Simulation summary

* AuAsSe (Pca21, No. 29): AMSET without the carriers' screening of phonons (r²SCAN's bands fitted to HSE06's, with spin-orbit coupling) AMSET-calculated mobility at 600 K for an electron concentration of 10¹⁹ cm⁻³ 169 cm2/V·s
* defect chalcopyrite HgIn2Te4: AMSET without the carriers' screening of phonons (r²SCAN's bands fitted to HSE06's, with spin-orbit coupling) AMSET-calculated mobility at 600 K for an electron concentration of 10¹⁹ cm⁻³ 152 cm2/V·s